Relaxed structures from a DFT study of these cases:
- a regular Si-Si bond with added 2 F near the interface of SiO2 on Si0.5Ge0.5(001) strained to Si
- a regular Si-Si bond near the interface of SiO2 on Si0.5Ge0.5(001) strained to Si

They can include metastable forms and reference structures, such as a clean host or a free molecule. Learned potentials proposed many of the starting structures, and made any amorphous part.

A periodic cell (F2Ge44H6O69Si89), relaxed in r2SCAN:
210
Lattice="10.8886 0 0 0 10.8886 0 0.5626 0.159 30.5215" pbc="T T T"
O 2.863 8.163 0.13
O 8.383 2.673 0.258
Si 1.687 7.091 0.579
Si 3.932 9.328 0.619
Si 1.313 1.265 0.711
Si 4.408 4.144 0.65
Si 9.144 9.109 0.747
Si 7.289 1.55 0.775
Si 9.446 3.796 0.838
Si 7.506 7.359 0.755
Si 2.802 5.402 1.861
Ge 5.626 8.244 1.931
Si 8.318 5.509 1.993
Ge 0.147 8.24 1.962
Si 2.814 10.89 1.99
Ge 5.736 2.806 2.064
Si 8.294 10.829 2.119
Ge 0.116 2.664 2.176
Ge 4.216 6.775 3.291
Ge 4.226 1.391 3.354
Si 1.546 4.1 3.398
Ge 9.723 6.8 3.424
Si 1.506 9.563 3.418
Ge 9.639 1.28 3.549
Si 7.039 4.172 3.473
Si 6.89 9.561 3.479
Si 2.895 8.188 4.729
Si 2.905 2.776 4.78
Si 8.344 2.778 4.848
Ge 5.572 5.451 4.816
Si 8.321 8.203 4.788
Ge 0.186 5.413 4.851
Ge 0.172 10.828 4.91
Ge 5.547 10.908 4.865
Ge 1.571 1.393 6.216
Ge 6.987 1.407 6.233
Si 4.218 4.097 6.218
Ge 1.591 6.834 6.202
Ge 6.99 6.831 6.213
Si 4.175 9.517 6.21
Si 9.644 9.505 6.246
Si 9.684 4.078 6.253
Ge 5.613 2.793 7.637
Si 2.899 5.439 7.618
Si 8.319 5.42 7.611
Ge 0.176 8.195 7.622
Ge 5.6 8.223 7.624
Si 2.864 10.864 7.616
Si 8.333 10.885 7.616
Ge 0.185 2.755 7.655
Ge 4.218 1.37 8.987
Si 1.577 4.104 9.024
Ge 4.228 6.814 9.05
Ge 9.669 6.798 9.001
Si 1.541 9.539 9.039
Si 7.007 9.556 9.009
Ge 9.665 1.364 9.059
Si 7.007 4.105 9.054
Si 2.924 2.767 10.404
Ge 11.064 5.425 10.401
Si 2.884 8.214 10.445
Si 8.329 8.186 10.388
Ge 5.632 10.907 10.379
Si 8.334 2.769 10.467
Ge 5.635 5.437 10.468
Ge 11.049 10.846 10.469
Ge 1.61 1.376 11.803
Si 4.245 4.082 11.844
Si 9.691 4.136 11.829
Ge 1.538 6.798 11.841
Si 9.626 9.486 11.824
Si 4.289 9.567 11.771
Ge 6.955 1.387 11.864
Ge 7.039 6.832 11.873
Ge 11.114 2.801 13.156
Si 2.923 5.424 13.223
Ge 10.973 8.132 13.247
Ge 5.633 8.262 13.223
Si 8.255 10.799 13.198
Si 3.028 10.92 13.176
Ge 5.601 2.799 13.331
Si 8.395 5.462 13.293
Ge 9.638 1.38 14.398
Si 1.67 9.486 14.375
Si 1.6 4.086 14.615
Ge 4.26 6.855 14.602
Si 7.051 4.148 14.69
Si 6.958 9.529 14.741
Ge 4.239 1.381 14.78
Ge 9.617 6.826 14.862
Si 11.083 10.807 15.487
Si 8.387 2.674 15.939
Ge 5.739 5.601 16.046
Si 2.781 8.162 15.952
F 10.152 9.578 15.98
Si 2.977 2.901 16.148
Ge 11.129 5.355 16.084
Ge 5.642 10.882 16.206
Si 8.101 8.154 16.288
O 0.703 0.519 16.879
Si 10.081 3.577 17.244
Si 4.2 4.482 17.299
Si 3.927 9.616 17.324
Si 7.366 1.181 17.421
Si 1.825 6.524 17.396
O 2.22 2.402 17.547
Si 0.698 1.872 17.762
O 3.076 5.559 17.84
Ge 6.689 7.021 17.807
O 8.569 0.149 17.899
H 3.006 10.601 17.948
Si 8.854 9.437 18.074
O 5.016 3.907 18.587
H 9.63 3.999 18.583
O 10.323 8.964 18.606
O 6.85 2.003 18.731
O 1.161 7.025 18.797
Si 5.145 8.516 18.923
O 0.396 1.363 19.244
Si 6.307 3.373 19.399
O 9.522 6.476 19.392
F 8.021 9.064 19.413
O 7.527 4.45 19.489
Si 10.7 7.615 19.456
Si 7.956 6.029 19.654
O 5.625 9.865 19.749
O 4.565 7.504 20.08
Si 10.894 1.198 20.781
O 5.775 3.053 20.876
O 9.284 1.056 21.005
O 11.036 8.057 20.975
O 7.741 6.356 21.246
Si 5.529 10.354 21.291
O 0.674 10.701 21.311
O 4.59 0.761 21.454
O 0.551 2.515 21.511
O 3.191 2.941 21.563
Si 4.469 7.618 21.697
Si 4.663 2.337 21.798
O 6.997 10.748 21.818
Si 10.918 9.353 21.941
Si 8.54 0.136 22.127
O 1.514 4.893 22.08
O 2.959 7.211 22.099
O 4.857 9.134 22.131
Si 1.756 3.279 22.249
O 9.338 9.618 22.214
O 5.48 6.61 22.445
Si 6.998 6.111 22.67
Si 2.29 6.013 22.949
O 7.017 4.547 23.119
O 5.187 2.585 23.313
O 0.795 9.073 23.328
O 8.672 0.904 23.536
O 3.487 5.208 23.683
O 1.666 2.753 23.769
O 7.645 6.974 23.884
Si 6.235 3.526 24.115
O 1.343 6.627 24.098
H 2.174 3.188 24.461
Si 0.639 8.014 24.533
O 9.98 7.708 24.767
O 7.232 2.57 24.95
Si 8.095 1.202 25.003
O 5.422 4.418 25.198
Si 3.973 5.119 25.209
Si 8.537 7.205 25.214
O 7.183 10.818 25.466
O 2.839 4.176 25.891
O 4.057 6.587 25.861
O 1.282 8.603 25.876
O 9.359 1.443 25.986
O 8.673 5.798 26.023
O 7.935 8.359 26.189
O 5.425 8.859 26.249
H 2.811 10.571 26.333
Si 6.881 9.562 26.45
O 0.787 2.691 26.699
Si 4.548 7.68 26.951
Si 2.133 9.436 26.967
Si 10.17 2.235 27.134
Si 2.069 3.554 27.166
O 9.36 3.604 27.476
Si 8.969 5.182 27.491
O 3.245 8.404 27.586
O 3.136 2.598 27.912
O 5.284 4.178 27.944
O 5.429 6.859 28.048
O 6.946 10.17 27.956
O 1.661 4.788 28.114
O 1.133 9.996 28.111
O 10.202 6.028 28.159
O 5.431 1.474 28.251
O 10.333 1.186 28.366
O 7.618 5.35 28.361
Si 4.601 2.828 28.549
Si 6.033 5.465 28.618
Si 6.182 0.244 29.008
Si 0.59 5.55 29.048
Si 11.017 10.79 29.093
O 9.916 9.751 29.69
O 1.393 6.751 29.778
H 7.775 7.284 29.845
O 5.096 10.235 29.811
O 7.259 0.92 29.997
O 4.477 3.114 30.14
O 10.907 4.488 30.112
H 2.451 2.307 30.222
O 5.765 5.397 30.223
O 0.907 0.382 30.422

A periodic cell (F2Ge44H6O69Si89), relaxed in r2SCAN:
210
Lattice="10.8886 0 0 0 10.8886 0 0.5626 0.159 30.5215" pbc="T T T"
O 2.869 8.175 0.127
O 8.382 2.683 0.25
Si 4.407 4.145 0.629
Si 1.696 7.099 0.576
Si 3.942 9.334 0.618
Si 1.324 1.257 0.695
Si 7.293 1.55 0.758
Si 9.443 3.802 0.844
Si 7.507 7.362 0.759
Si 9.151 9.106 0.752
Si 2.808 5.408 1.853
Ge 5.63 8.252 1.934
Si 2.825 0.013 1.988
Ge 5.736 2.811 2.047
Si 8.316 5.514 2
Ge 0.154 8.244 1.964
Si 8.296 10.837 2.11
Ge 0.119 2.66 2.161
Ge 4.212 6.787 3.288
Ge 4.229 1.407 3.353
Si 1.543 4.108 3.386
Ge 9.723 6.811 3.427
Si 1.507 9.579 3.415
Ge 9.634 1.296 3.541
Si 7.029 4.18 3.47
Si 6.891 9.575 3.476
Si 2.896 8.206 4.728
Si 2.905 2.795 4.777
Si 8.342 2.795 4.845
Ge 0.189 5.425 4.847
Ge 5.568 5.467 4.814
Si 8.323 8.222 4.787
Ge 5.55 0.037 4.863
Ge 0.169 10.851 4.9
Ge 1.565 1.415 6.21
Ge 6.986 1.426 6.234
Si 4.212 4.121 6.218
Ge 1.588 6.855 6.201
Ge 6.986 6.853 6.208
Si 4.175 9.538 6.21
Si 9.641 9.536 6.24
Si 9.681 4.099 6.251
Ge 5.613 2.821 7.631
Si 8.319 5.45 7.607
Si 2.896 5.465 7.624
Ge 0.179 8.239 7.609
Ge 5.601 8.245 7.625
Si 2.861 10.892 7.611
Si 8.328 10.906 7.623
Ge 0.184 2.78 7.654
Ge 4.206 1.408 8.979
Si 1.569 4.134 9.03
Si 7.003 4.136 9.05
Ge 9.659 6.858 8.978
Si 1.545 9.57 9.043
Si 6.996 9.583 9.022
Ge 9.661 1.393 9.058
Ge 4.228 6.843 9.056
Ge 5.605 0.054 10.377
Si 2.927 2.804 10.412
Ge 11.059 5.501 10.369
Si 8.32 8.213 10.402
Si 8.329 2.804 10.462
Ge 5.631 5.459 10.474
Si 2.893 8.252 10.455
Ge 11.052 10.883 10.468
Ge 1.612 1.414 11.809
Si 9.672 4.23 11.78
Ge 1.555 6.826 11.841
Si 9.626 9.527 11.82
Si 4.28 9.614 11.802
Ge 6.927 1.427 11.85
Si 4.243 4.117 11.87
Ge 7.021 6.854 11.891
Ge 0.265 2.959 13.066
Ge 10.991 8.166 13.228
Ge 5.631 8.297 13.245
Si 8.243 10.855 13.167
Si 3.004 10.952 13.224
Si 2.941 5.475 13.26
Si 8.36 5.464 13.316
Ge 5.591 2.825 13.361
Ge 9.615 1.576 14.207
Si 1.64 9.505 14.425
Si 1.621 4.122 14.639
Ge 4.256 6.92 14.667
Si 7.006 9.535 14.737
Ge 4.237 1.411 14.833
Si 7.024 4.153 14.769
Ge 9.66 6.825 14.805
Si 11.069 0.138 15.271
F 9.802 10.074 15.659
Si 8.398 2.629 15.958
Si 2.76 8.218 16.04
Ge 11.124 5.378 16.084
Ge 5.741 5.666 16.139
Si 2.985 2.962 16.213
Ge 5.658 10.856 16.196
Si 8.256 8.152 16.255
O 0.813 0.836 16.564
Si 10.055 3.616 17.245
Si 7.381 1.074 17.443
Si 4.135 4.592 17.39
Si 4.02 9.593 17.412
Si 1.72 6.606 17.455
Si 0.71 1.956 17.724
O 2.24 2.516 17.651
Ge 6.911 7.016 17.844
F 10.883 9.692 17.75
Si 9.3 9.452 17.862
O 2.977 5.646 17.951
O 8.482 10.867 18.033
H 3.153 10.576 18.124
O 4.947 3.925 18.642
H 9.56 4.005 18.57
O 6.769 1.945 18.682
O 0.882 7.197 18.734
Si 5.337 8.451 18.941
O 11.214 1.222 19.104
O 9.385 8.585 19.255
Si 6.234 3.297 19.395
O 7.473 4.332 19.523
Si 7.974 5.862 19.741
O 9.603 6.057 19.691
Si 10.474 7.431 19.688
O 5.946 9.725 19.808
O 4.684 7.44 20.067
Si 10.894 1.104 20.673
O 5.744 2.959 20.877
O 9.295 1 20.989
O 11.037 7.917 21.128
O 0.666 10.599 21.211
O 7.646 6.286 21.284
Si 5.623 10.274 21.306
O 4.621 0.648 21.37
O 0.593 2.432 21.351
O 3.186 2.813 21.594
Si 4.491 7.556 21.677
Si 4.657 2.209 21.795
O 7.021 10.743 21.945
O 1.527 4.832 21.969
O 2.961 7.154 22.007
Si 10.931 9.304 21.971
O 4.887 9.07 22.112
Si 8.582 0.128 22.167
Si 1.726 3.215 22.178
O 9.362 9.601 22.265
O 5.429 6.547 22.512
Si 6.94 6.033 22.721
Si 2.269 5.964 22.858
O 6.963 4.463 23.14
O 5.194 2.433 23.309
O 0.824 9.102 23.368
O 8.747 0.934 23.553
O 3.437 5.157 23.636
O 1.514 2.746 23.706
O 7.604 6.897 23.92
O 1.305 6.594 23.986
Si 6.19 3.423 24.122
H 1.978 3.197 24.419
Si 0.629 7.966 24.502
O 9.96 7.671 24.696
Si 8.119 1.174 25.013
O 7.208 2.51 24.979
O 5.334 4.308 25.175
Si 3.925 5.083 25.163
Si 8.541 7.157 25.213
O 7.236 10.757 25.435
O 4.075 6.555 25.802
O 2.756 4.199 25.863
O 1.255 8.465 25.891
O 9.357 1.425 26.023
O 8.712 5.756 26.023
O 7.958 8.309 26.203
O 5.447 8.825 26.21
H 2.746 10.489 26.237
Si 6.904 9.521 26.435
O 0.785 2.676 26.713
Si 4.561 7.645 26.9
Si 2.112 9.363 26.93
Si 10.175 2.216 27.163
Si 2.066 3.547 27.165
O 9.369 3.584 27.516
Si 8.993 5.165 27.503
O 3.261 8.37 27.542
O 3.167 2.596 27.862
O 5.329 4.157 27.925
O 6.947 10.151 27.935
O 5.438 6.833 28.004
O 1.681 4.759 28.149
O 10.23 6.02 28.149
O 1.132 9.951 28.079
O 5.443 1.459 28.238
O 10.357 1.163 28.387
O 7.642 5.36 28.366
Si 4.622 2.82 28.526
Si 6.052 5.455 28.601
Si 6.197 0.231 28.993
Si 0.608 5.55 29.056
Si 11.043 10.753 29.087
O 9.934 9.73 29.691
O 1.41 6.761 29.77
H 7.776 7.292 29.849
O 5.114 10.231 29.808
O 7.279 0.914 29.974
O 4.475 3.119 30.114
O 10.905 4.512 30.13
H 2.443 2.307 30.2
O 5.763 5.4 30.202
O 0.962 0.334 30.402

A periodic cell (F2Ge44H6O69Si89), relaxed in r2SCAN:
210
Lattice="10.8886 0 0 0 10.8886 0 0.5626 0.159 30.5215" pbc="T T T"
O 2.853 8.161 0.12
O 8.372 2.672 0.248
Si 4.398 4.137 0.642
Si 1.677 7.09 0.569
Si 3.923 9.325 0.608
Si 1.304 1.262 0.707
Si 7.493 7.355 0.744
Si 9.133 9.106 0.733
Si 7.28 1.548 0.766
Si 9.434 3.795 0.828
Si 2.789 5.397 1.848
Ge 5.613 8.238 1.923
Si 8.302 5.504 1.984
Ge 0.133 8.235 1.95
Si 2.802 10.883 1.983
Ge 5.723 2.799 2.056
Si 8.281 10.823 2.106
Ge 0.101 2.66 2.167
Ge 4.214 1.384 3.344
Ge 4.2 6.767 3.28
Si 1.531 4.097 3.386
Ge 9.709 6.795 3.413
Si 1.489 9.556 3.41
Ge 9.621 1.274 3.537
Si 7.022 4.166 3.465
Si 6.876 9.557 3.466
Si 2.876 8.177 4.719
Si 2.887 2.768 4.765
Si 8.324 2.768 4.838
Ge 0.169 5.405 4.839
Ge 5.551 5.441 4.807
Si 8.304 8.197 4.774
Ge 0.148 10.818 4.9
Ge 5.53 10.899 4.854
Ge 1.552 1.384 6.196
Ge 6.965 1.398 6.227
Si 4.194 4.085 6.208
Si 9.666 4.068 6.239
Ge 1.571 6.822 6.196
Ge 6.971 6.825 6.195
Si 4.156 9.507 6.195
Si 9.619 9.496 6.24
Ge 0.167 2.741 7.636
Ge 5.583 2.778 7.629
Si 2.874 5.419 7.614
Si 8.298 5.411 7.589
Ge 0.154 8.185 7.611
Ge 5.579 8.21 7.606
Si 2.839 10.854 7.595
Si 8.302 10.873 7.614
Ge 4.179 1.356 8.978
Ge 9.65 1.352 9.041
Si 1.552 4.077 9.022
Si 6.984 4.099 9.029
Ge 4.211 6.799 9.03
Ge 9.645 6.784 8.984
Si 1.52 9.532 9.023
Si 6.965 9.545 9.008
Si 2.887 2.735 10.415
Si 8.315 2.766 10.43
Ge 11.033 5.404 10.385
Si 2.867 8.201 10.417
Si 8.299 8.169 10.369
Ge 5.569 10.886 10.382
Ge 5.613 5.421 10.453
Ge 11.037 10.842 10.458
Ge 1.576 1.347 11.839
Ge 6.927 1.389 11.802
Si 4.224 4.064 11.827
Si 9.652 4.126 11.819
Ge 1.53 6.779 11.796
Si 4.228 9.543 11.795
Si 9.602 9.473 11.791
Ge 7.012 6.823 11.862
Si 8.197 10.784 13.127
Ge 11.055 2.795 13.166
Si 2.907 5.423 13.195
Ge 10.94 8.085 13.188
Ge 5.608 8.242 13.221
Si 2.946 10.842 13.247
Ge 5.605 2.787 13.292
Si 8.357 5.452 13.289
Ge 9.523 1.329 14.377
Si 1.536 9.35 14.47
Si 1.607 4.096 14.595
Ge 4.249 6.824 14.596
Ge 4.27 1.376 14.739
Si 7.017 4.142 14.685
Si 6.953 9.538 14.701
Ge 9.655 6.791 14.825
F 1.456 1.287 15.128
Si 0.33 0.142 15.464
Si 8.34 2.66 15.932
Si 2.775 8.092 15.978
Si 2.978 2.862 16.125
Ge 11.135 5.325 16.095
Ge 5.738 5.606 16.069
Si 8.258 8.246 16.181
Ge 5.64 10.873 16.189
O 11.186 0.306 17.079
Si 10.068 3.526 17.221
Si 4.187 4.444 17.325
Si 3.926 9.594 17.298
Si 7.335 1.181 17.435
O 2.157 2.195 17.414
Si 1.828 6.48 17.43
Ge 6.798 7.092 17.742
Si 0.628 1.765 17.771
O 8.53 0.157 17.941
O 3.057 5.503 17.883
H 2.986 10.564 17.923
Si 8.942 9.478 18.049
O 5.007 3.901 18.621
H 9.606 3.964 18.553
O 10.384 8.947 18.588
O 6.838 2.006 18.749
O 1.192 7 18.834
Si 5.2 8.532 18.884
O 0.472 1.452 19.324
Si 6.311 3.384 19.414
O 9.555 6.464 19.39
F 8.083 9.029 19.351
O 7.52 4.473 19.465
Si 10.727 7.603 19.468
Si 7.981 6.042 19.634
O 5.668 9.88 19.718
O 4.64 7.494 20.032
Si 10.914 1.208 20.83
O 5.798 3.075 20.9
O 9.299 1.048 21.007
O 11.039 8.055 20.987
O 7.762 6.362 21.228
Si 5.548 10.357 21.262
O 0.687 10.692 21.318
O 4.62 0.77 21.434
O 0.543 2.492 21.63
O 3.2 2.926 21.568
Si 4.496 7.61 21.648
Si 4.68 2.341 21.803
O 7.012 10.732 21.811
O 2.987 7.181 22.035
Si 10.928 9.351 21.954
Si 8.55 0.133 22.128
O 1.532 4.875 22.105
O 4.853 9.135 22.08
O 9.349 9.615 22.226
Si 1.783 3.265 22.295
O 5.504 6.621 22.423
Si 7.019 6.117 22.654
Si 2.326 6.011 22.933
O 7.03 4.555 23.113
O 5.201 2.586 23.321
O 0.806 9.077 23.34
O 8.673 0.909 23.531
O 3.527 5.219 23.676
O 1.751 2.746 23.818
O 7.666 6.982 23.867
Si 6.251 3.535 24.114
O 1.397 6.644 24.087
H 2.26 3.2 24.497
Si 0.663 8.007 24.537
O 10.009 7.67 24.764
O 7.251 2.582 24.949
Si 8.104 1.21 25.001
O 5.442 4.426 25.201
Si 3.995 5.132 25.208
Si 8.551 7.203 25.204
O 7.189 10.829 25.465
O 2.856 4.198 25.895
O 4.073 6.6 25.857
O 1.29 8.597 25.887
O 9.375 1.442 25.977
O 8.657 5.797 26.019
O 7.96 8.373 26.168
O 5.444 8.859 26.244
H 2.812 10.574 26.33
Si 6.897 9.566 26.443
O 0.793 2.705 26.691
Si 4.564 7.686 26.951
Si 2.143 9.438 26.971
Si 10.18 2.238 27.126
Si 2.076 3.563 27.16
O 9.359 3.601 27.466
Si 8.966 5.178 27.484
O 3.263 8.414 27.586
O 3.138 2.598 27.898
O 5.287 4.175 27.939
O 5.44 6.859 28.047
O 6.955 10.167 27.953
O 1.666 4.79 28.116
O 10.203 6.026 28.141
O 1.143 9.995 28.115
O 5.43 1.468 28.239
O 10.344 1.187 28.357
O 7.622 5.342 28.365
Si 4.603 2.823 28.539
Si 6.036 5.461 28.617
Si 6.181 0.24 28.999
Si 0.585 5.551 29.04
Si 11.016 10.787 29.089
O 9.909 9.75 29.676
O 1.383 6.756 29.767
H 7.76 7.282 29.835
O 5.093 10.23 29.801
O 7.253 0.92 29.988
O 4.472 3.108 30.13
O 10.895 4.493 30.104
H 2.441 2.3 30.213
O 5.76 5.391 30.219
O 0.895 0.376 30.424

A periodic cell (F2Ge44H6O69Si89), relaxed in r2SCAN:
210
Lattice="10.8886 0 0 0 10.8886 0 0.5626 0.159 30.5215" pbc="T T T"
O 2.886 8.19 0.132
O 8.376 2.701 0.26
Si 4.399 4.12 0.611
Si 1.727 7.105 0.583
Si 3.959 9.348 0.62
Si 1.317 1.241 0.662
Si 9.159 9.083 0.746
Si 7.3 1.552 0.758
Si 7.499 7.36 0.767
Si 9.423 3.81 0.897
Si 2.818 5.403 1.845
Ge 5.628 8.256 1.942
Si 2.819 0.021 1.979
Ge 5.712 2.786 2.036
Si 8.282 5.517 2.027
Ge 0.154 8.228 1.961
Si 8.304 10.83 2.092
Ge 0.115 2.634 2.157
Ge 4.201 6.79 3.286
Ge 4.21 1.407 3.356
Si 1.533 4.107 3.367
Ge 9.708 6.816 3.428
Si 1.49 9.585 3.403
Ge 9.621 1.284 3.544
Si 6.984 4.176 3.466
Si 6.888 9.59 3.467
Si 2.874 8.211 4.715
Si 2.887 2.806 4.769
Si 8.315 2.795 4.828
Ge 0.174 5.422 4.832
Ge 5.539 5.469 4.818
Si 8.31 8.236 4.778
Ge 5.536 0.042 4.855
Ge 0.15 10.839 4.909
Ge 1.54 1.43 6.194
Ge 6.956 1.442 6.228
Si 4.179 4.132 6.222
Si 9.652 4.108 6.228
Ge 1.561 6.863 6.187
Ge 6.962 6.872 6.185
Si 4.15 9.549 6.19
Si 9.611 9.532 6.253
Ge 0.154 2.797 7.632
Ge 5.58 2.832 7.633
Si 2.862 5.482 7.62
Si 8.287 5.465 7.575
Ge 0.144 8.219 7.619
Ge 5.574 8.261 7.601
Si 2.834 10.906 7.586
Si 8.294 10.924 7.615
Ge 4.163 1.419 8.972
Ge 9.625 1.422 9.037
Si 1.529 4.148 9.018
Si 6.97 4.177 9.026
Ge 9.623 6.825 8.99
Ge 4.198 6.873 9.031
Si 1.505 9.595 9.009
Si 6.949 9.605 9.006
Ge 5.557 0.072 10.376
Si 2.877 2.819 10.401
Si 8.3 2.85 10.428
Ge 11.007 5.452 10.406
Si 8.285 8.233 10.363
Si 2.853 8.288 10.411
Ge 11.023 10.921 10.436
Ge 5.593 5.496 10.454
Ge 1.552 1.445 11.817
Ge 6.883 1.507 11.787
Si 4.193 4.147 11.831
Ge 1.509 6.861 11.771
Si 9.587 9.567 11.763
Si 4.192 9.655 11.794
Si 9.647 4.157 11.861
Ge 6.988 6.902 11.857
Si 8.177 10.907 13.066
Si 2.93 0.126 13.246
Ge 11.068 2.823 13.239
Si 2.844 5.49 13.183
Ge 10.962 8.216 13.15
Ge 5.557 8.336 13.189
Ge 5.547 2.868 13.321
Si 8.332 5.513 13.275
Ge 9.499 1.372 14.428
Si 1.558 9.528 14.425
Ge 4.181 6.911 14.541
Si 6.884 9.718 14.6
Si 1.57 4.178 14.655
Si 6.967 4.229 14.691
Ge 9.644 6.918 14.719
Ge 4.164 1.522 14.833
Si 11.101 0.093 15.544
Si 8.339 2.763 15.949
Si 2.797 8.262 15.94
Si 8.16 8.343 15.947
Ge 5.744 5.808 15.995
Ge 11.083 5.493 16.075
Ge 5.596 0.109 16.191
Si 3.013 3.129 16.254
O 1.037 1.146 16.431
F 10.633 10.069 17.015
Si 10.012 3.736 17.253
Si 7.286 1.31 17.448
Si 4.229 4.757 17.381
Si 1.772 6.701 17.371
Si 4.049 9.592 17.363
Ge 7.129 6.996 17.577
Si 9.061 9.607 17.622
Si 0.762 2.133 17.712
O 2.26 2.767 17.73
O 3.022 5.773 17.905
O 8.382 0.151 17.966
H 3.121 10.505 18.1
H 9.463 4.132 18.561
O 0.975 7.357 18.641
O 6.878 2.261 18.718
O 5.036 4.18 18.684
Si 5.515 8.422 18.743
O 9.64 8.836 18.919
O 0.354 1.215 18.989
Si 6.305 3.583 19.485
Si 10.586 7.662 19.574
O 6.069 9.762 19.586
O 7.455 4.721 19.725
O 9.726 6.299 19.808
O 4.845 7.45 19.906
Si 8.256 5.96 20.398
F 7.521 7.382 20.378
Si 11 1.277 20.593
O 5.8 3.101 20.929
O 9.421 1.234 20.988
O 11.143 8.228 20.98
O 0.747 2.668 21.072
Si 5.787 10.307 21.089
O 4.742 0.66 21.164
O 0.794 10.847 21.269
Si 4.813 7.54 21.524
O 3.284 2.776 21.642
O 7.152 10.898 21.687
Si 4.763 2.174 21.752
O 1.791 4.963 21.832
Si 11.027 9.521 21.947
O 8.332 5.684 21.988
O 3.291 7.212 21.982
O 5.213 9.057 21.957
Si 8.655 0.322 22.101
Si 1.83 3.343 22.057
O 5.799 6.473 22.248
O 9.457 9.81 22.218
Si 2.499 6.063 22.783
Si 7.091 5.876 23.018
O 5.294 2.208 23.285
O 0.843 9.195 23.358
O 8.657 1.078 23.525
O 1.391 2.907 23.548
O 6.79 4.409 23.598
O 3.586 5.219 23.645
O 1.447 6.701 23.826
O 7.515 6.901 24.198
Si 6.037 3.193 24.331
H 1.694 3.388 24.325
Si 0.683 7.989 24.43
O 10.021 7.609 24.639
Si 8.124 1.113 25.045
O 7.067 2.323 25.215
Si 3.853 5.005 25.212
O 4.967 3.854 25.343
Si 8.65 7.131 25.327
O 7.4 10.59 25.404
O 2.481 4.399 25.836
O 1.304 8.44 25.841
O 4.263 6.418 25.866
O 9.395 1.407 26.002
O 8.857 5.697 26.064
O 5.596 8.719 26.228
H 2.801 10.451 26.241
O 8.152 8.264 26.386
Si 7.033 9.441 26.487
O 0.808 2.621 26.726
Si 4.671 7.576 26.925
Si 2.169 9.306 26.904
Si 2.049 3.557 27.149
Si 10.201 2.16 27.174
O 3.333 8.306 27.48
O 9.416 3.527 27.582
Si 9.085 5.119 27.554
O 3.282 2.662 27.672
O 5.482 4.157 27.943
O 6.99 10.164 27.942
O 5.518 6.83 28.097
O 1.186 9.869 28.071
O 5.46 1.455 28.234
O 10.328 5.982 28.163
O 1.716 4.63 28.297
O 10.385 1.075 28.366
O 7.748 5.376 28.419
Si 4.676 2.847 28.465
Si 6.157 5.45 28.658
Si 6.219 0.236 28.99
Si 0.664 5.527 29.119
Si 11.084 10.674 29.068
O 9.968 9.663 29.677
O 1.482 6.763 29.759
O 5.139 10.232 29.807
H 7.762 7.309 29.856
O 7.299 0.925 29.967
O 4.426 3.158 30.044
H 2.415 2.284 30.144
O 10.904 4.584 30.235
O 5.844 5.363 30.252
O 0.992 0.276 30.385
